formula, symmetry, method, compression modulus [GPa], experimental value
Cu2 Ti1, P6/mmm, SevenNet-l3i5 (machine-learned potential), 136, -
hcp Ir, -, PET-OMAD-S (machine-learned potential), 361, "Ir (fcc, Fm-3m): bulk modulus = 355 GPa"